Compound; Space group; Functional; Remark; Bulk elastic modulus [GPa]
Pt8Ge; I4/mmm, tetragonal; PBEsol; -; 267
CuRbCs4Sb2; R-3m, rhombohedral; PET-OMat-S (machine-learned potential); -; 12
GaFe8Sc3; R3m, rhombohedral; PET-OMat-S (machine-learned potential); -; 81
PtRh2Ir; R-3m, rhombohedral; PBEsol; -; 314
Pt8Cr2V; Immm, orthorhombic; MACE-MPA-0 (machine-learned potential); -; 184
Ga3Mn2; P4/m, tetragonal; PBEsol; -; 129
LuYF6; Fm-3m, cubic; PBEsol; -; 81
Sn2W3TaHf2; Cm, monoclinic; PET-OMat-S (machine-learned potential); -; 163
Ga3AlIn2P4As2; C2, monoclinic; PET-OMAD-S (machine-learned potential); -; 70
Co2Si3Ge; Pn-3m, cubic; SOGGA11; -; 134
HgZnBeCdTe4; I-4, tetragonal; r2SCAN; -; 47
AlVTi4; Amm2, orthorhombic; PBEsol; -; 127
Hf8B3C5; I4/mmm, tetragonal; MACE-MPA-0 (machine-learned potential); -; 226
AlRu2Si; P4/mmm, tetragonal; PET-OMAD-S (machine-learned potential); -; 221
Cu2Pd5Ti; I4/mmm, tetragonal; EAM (force field); -; 147
Ca2PoTe; P4/mmm; PBEsol; -; 38
HfBi2SrS4O2; P1, triclinic; MACE-MPA-0 (machine-learned potential); -; 33
HgCdZn2TeSe3; Cm, monoclinic; SevenNet-0+D3(BJ) (machine-learned potential); -; 52
Zn2Mg3Sr4; C2/m, monoclinic; PBEsol; -; 21
SnIrMg; P4/nmm, tetragonal; MACE-MPA-0 (machine-learned potential); -; 80
Cd3SbBr3; Pm-3m, cubic; SevenNet-0 (machine-learned potential); -; 43
Sn4Mn6LaGe2; P6/mmm, hexagonal; r2SCAN; doubtful; 56
Al4Ga2InSc3N10; C2, monoclinic; PET-MAD-S 1.6 (machine-learned potential); -; 175
Cs2PbF2Cl2; I4/mmm; PBEsol; -; 24
Al4CuCo3; P2/m, monoclinic; PBEsol; -; 168
ZnHg2CdS4; I-42m, tetragonal; SevenNet-0 (machine-learned potential); -; 53
TaRb2CsS2Se2; Fmm2, orthorhombic; PBEsol; -; 16
KLaSSe; R3m; PBEsol; -; 37
Cu2HfSc3; P4mm, tetragonal; r2SCAN; -; 84
Rh2PdAl3; P4/mmm; PET-OMAD-S (machine-learned potential); -; 177
AuPdTi3Zr; I4/mmm, tetragonal; PET-OMat-S (machine-learned potential); doubtful: it relaxed to a cell whose proportions differ from the given one's by over 8%; 125
Ca2Pd5PtAl4; Cmmm; r2SCAN; -; 120